Computed values

Calculations on cluster of 6 Re atoms on freestanding single-layer MoS2 with one S vacancy per 16 top-layer S sites (lowest form found, unreacted with the surface) with rev-vdW-DF2 (remark: the same calculation in r2SCAN+rVV10 missed its lab check) yield an excess energy per atom relative to the bulk metal of 2.45 eV and an Eb/n relative to isolated gas-phase atoms (positive = bound) of 5.63 eV.

Calculations on Au_6 adsorbed on TMS-functionalized α-cristobalite SiO2(101) (2.4 O-TMS and 2.4 OH groups per nm²) (lowest form found, unreacted with the surface) with r2SCAN+rVV10 (remark: this method missed its lab check; may include a change of the surface itself; an atom lies within the surface) yield an excess energy per atom relative to the bulk metal of 1.37 eV, an Eb/n relative to isolated gas-phase atoms (positive = bound) of 2.45 eV, a reaction energy for dissociation into adsorbed fragments of 4 and 2 atoms of 1.49 eV and a reaction energy for dissociation into adsorbed fragments of 3 and 3 atoms of 3.12 eV.